Simulation summary

A Si atom (in Cl4Si2; bonded to 3 Cl and Si) of the adsorbed product of the step O-H* + O-Si(SiCl3)Cl2* → (O)2Si(SiCl3)Cl* + HCl (earlier: Si2Cl6 binds at O-H and loses Cl as HCl; SiCl3 = trichlorosilyl) on dimerized Si(100) (2×1) fully covered by OH/H pairs, one per dimer, with the OH groups in line along one side of the row (adsorbed at an areal density of 0.85/nm²) was studied in PBEsol ΔSCF on r2SCAN+rVV10 geometries (remark: its lab check passed, but had no case like this; the surface is metastable, as it has a lower form; the product may have lower forms), where its Si 2p3/2 binding energy (referenced to the vacuum level of the adsorbate-free surface, calibrated to one measured line) equals 107.26 eV and its ΔBE(Si 2p3/2) vs. the substrate peak equals 3.55 eV.
Within r2SCAN+rVV10//rev-vdW-DF2, the elementary step Al(C₂H₅)₂* + NiCl₂* → Al(C₂H₅)₂Cl* + NiCl* on Al-terminated Ni₂Al₃(101̄1) (remark: this method puts whole depositions too far uphill) is found to have a reaction energy relative to isolated adsorbed species, without coadsorbate interactions of 0.15 eV.
Within HISS, missing O atom near the interface of a SiO₂ film on Si(001) (5.9 Å into the amorphous SiO2 from interface 1, total charge 0, reaction: Si-Si + a free H atom → Si• + H-Si, or a bridge of H) (remark: one path at one site in one model; an end point may not be fully relaxed; may include a change elsewhere in the stack; the path dips below its start; not checked against measurements) is found to have an energy of the initial state relative to the neutral site alone and an isolated H atom of 0.05 eV.
TaAl3 in I4/mmm (D022 structure, under a constant hydrostatic pressure of 4 GPa) was studied in GGA-PBEsol, where its lattice parameter along the a axis equals 3.796 Å and its cell length c equals 8.424 Å.
The band of the antisymmetric C-H stretch of CH3 bonded to Si (6 modes per cell) at the reacting site after the step SiMe3(NMe2) → SiMe3* + NMe2* on bare α-quartz SiO₂(0001), closed by siloxane bridges (1.4 nm² per periodic cell) was studied in r2SCAN+rVV10 (remark: such values missed their lab check in r2SCAN+rVV10; the product may have lower forms), where its intensity-weighted band center in the harmonic approximation equals 3104 1/cm, its anharmonic wavenumber ν̃_anh (Morse approximation) equals 2977 1/cm and its harmonic frequency with H replaced by D equals 2296 1/cm.
the wet hydrolysis step breaking the Si–C bond of SiF₃–CH₂Cl, a low-k film cluster model with or without prior plasma exposure (associative pathway in pure water, 3 extra explicit H2O) was studied in ωB97M-V/SMD//B3LYP-D4 (remark: this method missed its lab check), where its overall free-energy barrier ΔG‡ (25 °C, largest climb from the reactants or any earlier minimum) equals 134.8 kJ/mol and its log₁₀(k_TST/s⁻¹) per bond (pure H₂O, 25 °C) equals -10.8.
CH₂OH on Ru(101̄5) + 1.2 chd/nm² precoverage (1.69 nm² cell, chd: 1,3-cyclohexadiene) was studied in rev-vdW-DF2, where its net charge of the adsorbed species by Bader analysis equals -0.25 e, its change in work function due to adsorption equals -0.04 eV and its largest harmonic frequency of the adsorbed species equals 3305 1/cm.
The 108 O atoms in amorphous In-Ga-O with In:Ga = 3:1 (sample 7, generated by quenching, no defect introduced) was studied in r²SCAN (remark: not checked against measurements; a learned potential made the glass), where its standard deviation of the initial-state O 1s core-level shift across atoms equals 0.30 eV, its minimum initial-state O 1s binding energy shift relative to the mean equals -0.90 eV and its ΔBE_max(O 1s) (initial-state approximation, referenced to the site average) equals 0.94 eV.
the aqueous cleavage of the Si-O bond of Si(OH)3-OB(OH)3⁻ (a cluster model of borosilicate glass) by OH⁻ with N(CH3)4⁺ (3 additional explicit water molecules, 1 M preassociated etchant, associative pathway) was studied in PBE0-D3(BJ)/SMD//B3LYP-D4 (remark: this method missed its lab check), where its overall free-energy barrier ΔG‡ (25 °C, largest climb from the reactants or any earlier minimum) equals 73.7 kJ/mol and its per-bond log10 TST rate (rate in s⁻¹) for 1 M preassociated etchant at T = 25 °C equals -0.1.
As_In at the P core of the 30° Shockley partial dislocation in InP in F4̄3m (Burgers vector 1/6⟨112⟩, line along ⟨110⟩, glide plane (111), core structure: glide set, with its core atoms paired along the line, one defect per 16.7 Å of line) was studied in r²SCAN, where its nearest-neighbor distance of As at the dislocation core, charge state 0 equals 2.45 Å, its Loewdin partial charge of the arsenic atom at the dislocation core, for overall defect charge 0 equals 0.26 e, its distance from the dislocation core center to the most stable site, q = 0 equals 1.8 Å and its excess Voronoi volume of its most stable site in the clean dislocation core, for charge state 0 equals 9.8 %.
Within r2SCAN+rVV10, the ligand transfer F* + SiHCl(CH3)2 → Cl* + SiHF(CH3)2, which hands Cl to a top Al atom (originally bonded to 5 F) on α-AlF3(01-12) at its fivefold site (1.92 nm² cell) (remark: not checked against measurements; the ligand ends on another atom) is found to have an energy of the separated products relative to the most strongly bound state found of 1.69 eV.
Within HSE, a substitutional Al impurity at the La site adjacent to a substitutional N impurity at the O site in hexagonal La₂O₃ (charge 0, spin 1/2, on the O site with 6 La at a mean 2.73 Å, about Cs symmetry, nucleus: N with 5 La at 2.43 to 2.75 Å, part of the defect and with the most spin) (remark: this charge is never the stable one) is found to have a ¹⁴N principal hyperfine coupling constant (smallest in magnitude) of -20.0 MHz, a ¹⁴N HFC principal value Aii (second largest in magnitude) of -20.3 MHz, a ¹⁴N hyperfine A-tensor eigenvalue with the largest absolute value of 90.1 MHz and a core spin-polarisation contribution to the ¹⁴N Fermi contact term of -38.5 MHz.
Within binary-encounter-Bethe (BEB) theory on G0W0 levels//ωB97X-D3(BJ), gaseous Ge(allyl)Me3 (name: (allyl)trimethylgermane) (remark: not checked against measurements) is found to have a rate coefficient for ionization by electron impact (Maxwell–Boltzmann distribution, k_BT_e = 2 eV) of 5.8e-16 m³/s, a rate coefficient for ionization by electron impact (Maxwell–Boltzmann distribution, k_BT_e = 3 eV) of 4.6e-15 m³/s, a rate coefficient for ionization by electron impact (Maxwell–Boltzmann distribution, k_BT_e = 5 eV) of 3e-14 m³/s and a rate coefficient for ionization by electron impact (Maxwell–Boltzmann distribution, k_BT_e = 10 eV) of 1.6e-13 m³/s.
Within optB88-vdW//rev-vdW-DF2, cyclo[CCH₂CH₂CHCHCH₂CHCH]_ad + O_ad → cyclo[CCH₂CH₂CHCCH₂CHCH]_ad + OH_ad on the (100) surface of Rh (remark: the same calculation in rev-vdW-DF2 missed its lab check) is found to have an ETS − EIS, with the reactants adsorbed separately as the initial state of 1.23 eV.
substitutional As on an Si site at the coincidence interface between tetragonal MoSi₂(110) and N-terminated hexagonal wurtzite AlN(0001̄) (solute coverage 1 atom per 0.71 nm², 4:9 coincidence cell, 0.1° rotation, AlN strained -2.8% and -3.1%) was studied in r²SCAN (remark: not checked against measurements; an idealized interface, with no sites tried inside the AlN; the conductor would break within itself first; the fracture surfaces are metastable; includes a transfer of charge that parted faces wouldn't have), where its energy change on moving a substitutional solute atom from bulk MoSi₂ to the AlN fracture surface equals -3.45 eV.
Diffusion of interstitial Li in Ti₂AlN in P6₃/mmc was studied in RPBE on r2SCAN geometries (remark: not checked against measurements; a structure wasn't relaxed in its final electronic state), where its Em in the (001) plane equals 0.50 eV, its upper bound on the migration barrier for three-dimensional diffusion equals 3.85 eV and its highest saddle-point energy along the Li diffusion path relative to bulk Li equals 2.39 eV.